{"compound": "BaFeO6Ru", "space_group": "P312, #149", "method": "rMS-RPBEl", "net magnetization [μ_B/atom]": 0.22}
{"compound": "Ti3IrCo2", "space_group": "P4/mmm", "method": "BLYP", "net magnetization [μ_B/atom]": 0.22}